- OH-terminated amorphous SiO2 (4.1 OH nm⁻²), band of the symmetric Si-O stretch of O bonded to two Si (mixed with the rock of CH3 bonded to Si; motion of the slab's own bonds; 2 modes per cell) at the reacting site after the step O-H* + O-SiMe2(NMe2)* → (O)2SiMe2* + HNMe2 (earlier: SiMe2(NMe2)2 binds at O-H and loses NMe2 as HNMe2), 1.5 nm² supercell: r²SCAN+rVV10 (remark: one small patch, and a learned potential made the glass; the product may have lower forms) mean length of the stretching bonds 1.653 Å, Cartesian force constant between the bond's two atoms (along the bond) 21.8 eV/Å²
- pristine α-Al2O3(1-102), ordered monolayer of C6H6O (R-OH → RO* + H*, R = phenyl, H* on a surface anion), 2.74 molecules/nm², 2 per cell: rev-vdW-DF2 (remark: this kind of calculation missed its lab check) monolayer thickness (from the uncoated surface's top atom to the molecules', not counting H) 3.6 Å
- ZnInGaO4 (R3m), potassium incorporated on the indium sublattice (KIn), ordered model, q = -2: r²SCAN + T-matrix (remark: not checked against measurements; the defect's scattering is probably a little low; a charged defect's resonance can depend on the cell's size; the real, disordered material conducts heat much less well) lowest resonant phonon-scattering frequency (sharp or broad, from the scattering phase shifts) 2.3 THz
- non-crystalline In–Ga–Zn oxide with [In]:[Ga]:[Zn] = 3:1:1, O atom (bonded to 2 In and 1 Ga; 3.91 Å from the defect) at an O vacancy with one H 3.9 Å away (charge -1; as H on metal; the missing O was bonded to 2 In and 1 Zn; the metals nearest to the vacant site are Ga at 1.1 Å, Zn at 1.8 Å, Zn at 2.0 Å, In at 3.3 Å and Zn at 3.4 Å): LAK on r²SCAN geometries (remark: such values missed their lab check; a learned potential made the glass; it may ionize in a larger cell; metals trap two of the electrons, and in HSE06 such forms are almost never as stable as charge +1) quadrupole coupling C_Q of ¹⁷O 5.16 MHz
- amorphous In-Ga-O with In:Ga = 1:1, O atom (bonded to 1 In and 3 Ga; to 1 In and 2 Ga without the defect; 3.01 Å from the defect) at an O vacancy with one H 2.1 Å away (charge -1; as H on metal; the missing O was bonded to 2 In and 1 Ga; the metals nearest to the vacant site are Ga at 1.6 Å, In at 2.0 Å, In at 2.2 Å, In at 3.7 Å and Ga at 3.7 Å): HSE06 on r²SCAN geometries (remark: such values missed their lab check; a learned potential made the glass; it may ionize in a larger cell; metals trap two of the electrons, and in HSE06 such forms are almost never as stable as charge +1) quadrupole coupling C_Q of ¹⁷O -2.72 MHz
- clean AlAs(110), neutral O atom on As's site, 1.36 nm² cell: r²SCAN+rVV10 (remark: the dopant has lost some of that site's bonds) Bader charge of the O atom (in the sixth atomic layer) -1.83 e
- free-standing rutile (P42/mnm) SnO2(110) slab with 6 cation layers, p(2×1), clean surfaces, 1 Ti on Sn sites per 43 Å², dopants in the top cation layer: r²SCAN on r²SCAN+rVV10 geometries (remark: the same calculation in r2SCAN+rVV10 missed its lab check) segregation energy from the film's middle (negative if favorable) -0.599 eV per Ti
- clean Mo(110), C atom (in C2H6Al; bonded to 3 H and Al, and to Mo of the surface) of the adsorbed product of the step AlHMe2 → AlMe2* + H*, areal coverage of 0.89 per square nanometer: r²SCAN on r²SCAN+rVV10 geometries (remark: the product may have lower forms) Bader charge of C (ground state) -0.80 e, Bader charge of C (with the core hole, counting its charge) -1.40 e, adsorbate's gain of Bader electrons with the core hole (which overstates the charge transfer) 0.65
- tungsten interstitial in amorphous HfAl2O5, total cell charge +3, mean over cells of the lowest-energy site: r²SCAN (remark: a learned potential made the glass) Bader charge of W 1.95 e, net spin moment 1 μB
- gaseous TaCl2(OH), name: dichloro(hydroxo)tantalum: ωB97M-V//ωB97X-D3(BJ) (remark: not checked against measurements; a ground state's spin is unsure; spin-contaminated) adiabatic electron affinity (the anion is rearranged) 0.88 eV
- m-ZrO2, scandium-hydrogen pair (Sc_Zr–H_i), charge -1, spin 1/2, about C1 symmetry, nucleus: Sc with 7 O at 2.09 to 2.23 Å and 1 H at 2.27 Å, part of the defect, 4.18 Å from the atom with the most spin: PBEsol on HSE06 geometries (remark: transition-metal guests' couplings missed their lab check; this charge is never the stable one) isotropic ⁴⁵Sc hyperfine coupling a 1.20 MHz, axial ⁴⁵Sc hyperfine coupling b (A∥ = a + 2b) 0.50 MHz
- amorphous HfO2 with 6.7 OH per nm², surface Hf atom (bonded to 6 O, and to C of the adsorbate; 3.1 Å below the adsorbate-free surface's top heavy atom; one of 2 alike) beside intact adsorbed CH2, coverage 0.84 per nm²: PBEsol ΔSCF on r²SCAN+rVV10 geometries (remark: its lab check passed, but had no case like this; one small patch, and a learned potential made the glass; its calibration, in a metal, may not carry over; at best metastable, as a reacted form is lower; a bond of the surface opens; less sure for a transition metal in a compound) core-level Hf 4f7/2 binding energy (from the vacuum level of the adsorbate-free surface, calibrated to one measured line) 20.34 eV
- GaN(10-10) (one OH per top Ga, one H per top N) after HCl adsorption of 4.1 nm⁻², removal of one surface atom as GaCl3(g), surface unit cell of 0.99 nm²: r²SCAN+rVV10 (remark: not checked against measurements; a rebuilt layer, which a real surface needn't reach; an upper bound) removal energy (at the easiest site found, with any ligands taken from the surface) 2.43 eV
- HfSiO4 (I41/amd), aluminum-silicon pair (AlSi–SiHf), charge 0, spin 1/2, about C1 symmetry, nucleus: O with 1 Si at 1.63 Å and 2 Hf at 2.13 to 2.24 Å, 4.92 Å from the atom with the most spin: r²SCAN on HSE06 geometries (remark: a lower, rearranged state exists; the sign means little, as η is near 1) quadrupole coupling eQVzz/h of ¹⁷O -2.56 MHz
- HfZrO4 (Pc), antimony incorporated on the hafnium sublattice (SbHf), μ_tot(q = -4) = 1 μB, μ_tot(q = -5) = 0 μB: HSE06 (remark: one charge is never the lowest (negative U); the same atoms are lower as another defect; an unsure charge correction; the host also self-traps holes; such energies were too low in their lab check) vertical emission energy if radiative (hole capture at charge -5) 3.58 eV
- bilayer of α-In2Se3-type In2S3 (fourfold side up) on α-In2Se3-type In2S3 (fourfold side down) in AbBcA AcBbA stacking, biaxial strain ε = +4%, site order: bottom to top, uppercase = anion: r²SCAN+rVV10 (remark: not checked against measurements) energy relative to AbBcA BaCcB stacking 121.14 meV per unit cell, interlayer spacing between the facing atomic planes 3.833 Å